{"compound": "Ag4As2O5", "space_group": "Pnna", "method": "r2SCAN meta-GGA", "high-frequency dielectric constant ε_∞ (r2SCAN)": 5.19}
{"compound": "MgGa2HfN4", "space_group": "I-42m", "method": "r2SCAN meta-GGA", "high-frequency dielectric constant ε_∞ (r2SCAN)": 5.58}